NbNiBe4 [Cmmm] by r2SCAN meta-GGA -> volume 9.9 Å³/atom